beta-B$_{4}$Gd$_{2}$O$_{9}$ by r2SCAN meta-GGA => volume 9.5 Å³ per atom
Au$_{2}$BaS$_{4}$Si (I222) by r2SCAN+rVV10 => lattice thermal conductivity along a at 300 K by the Boltzmann equation in r2SCAN 2.69 W/(m K), lattice thermal conductivity along b at 300 K by the Boltzmann equation in r2SCAN 0.73 W/(m K), lattice thermal conductivity along c at 300 K by the Boltzmann equation in r2SCAN 1.40 W/(m K), free path beyond which half of the heat is carried at 300 K by the Boltzmann equation in r2SCAN 14.0 nm, mean lattice thermal conductivity with one isotope of each element at 300 K by the Boltzmann equation in r2SCAN 1.62 W/(m K), share of the heat-carrying phonons' scattering that is by four-phonon collisions at 300 K by the Boltzmann equation in r2SCAN 13.3 %
BiGaO3 (Pcca) by Kwant, on bands from HSE06 with spin-orbit coupling (remark: or more) => tunnelling resistance at zero bias 5 log₁₀ of Ω cm²
CaCo2O4 (Pnma) by r2SCAN meta-GGA => magnetic moment 0.00 μB per atom
mercurous tungstate (C2/c) by r2SCAN with independent particles and HSE06's gap, where absorption reaches 1 per μm (remark: by direct transitions alone, 0.16 eV above the indirect gap) => photon energy at which absorption reaches 1 per μm 3.14 eV
GeSbTe3 (R3m) by r2SCAN, from the Fermi surface => mean plasma frequency 4.56 eV
TiCrIr2B2 (P-62m) by Meep, on r2SCAN => wire-grid extinction ratio at 365 nm 39.9 dB, wire-grid transmittance at 365 nm 64 %
HfSbZr (I4/mmm) by r2SCAN meta-GGA => volume 22.3 Å³ per atom
SrZrP2 (R-3m) by Boltzmann equation in r2SCAN (remark: without scattering by electrons; metallic, and in good metals electrons carry most of the heat; the lattice part leaves out scattering by electrons, so may be too high) => ratio of the best direction's lattice thermal conductivity to the worst's at 600 K by the Boltzmann equation in r2SCAN 1.02, lattice thermal conductivity in its worst direction at 600 K by the Boltzmann equation in r2SCAN 4.30 W/(m K), mean lattice thermal conductivity in r2SCAN at 600 K 4.35 W/(m K)
BaBi$_{2}$O$_{6}$ (P$\bar{3}$1m) by r2SCAN meta-GGA => volume 17.5 Å³ per atom
Ga$_{3}$Tb (P6$_{3}$/mmc) by r2SCAN meta-GGA => formation energy -0.60 eV per atom
B$_{4}$Mn$_{3}$Mo (Pmm2) by r2SCAN, with independent particles => film's extinction coefficient k at 365 nm 2.27, film's refractive index n at 365 nm 2.85
chalcopyrite magnesium silicon arsenide by Boltzmann equation in r2SCAN+rVV10 => share of the lattice thermal conductivity that is tunnelling between modes at 300 K by the Boltzmann equation in r2SCAN 0.65 %, ratio of the best direction's lattice thermal conductivity to the worst's at 300 K by the Boltzmann equation in r2SCAN 1.00, lattice thermal conductivity in its worst direction at 300 K by the Boltzmann equation in r2SCAN 19.75 W/(m K), mean width of the phonons, as a share of their frequency, at 300 K by the Boltzmann equation in r2SCAN 0.55 %, mean lattice thermal conductivity at 300 K by the Boltzmann equation in r2SCAN 19.76 W/(m K)
Ti2Zn3Al3 (Pmmm) by r2SCAN+rVV10 => magnetic moment 0.00 μB per atom
HfNZr$_{2}$ (C222$_{1}$) by r2SCAN meta-GGA => formation energy -1.04 eV per atom
BaCa3SiN4 (I41/a) by r2SCAN meta-GGA => lattice thermal conductivity in its best direction at 300 K by the Boltzmann equation in r2SCAN 1.00 W/(m K)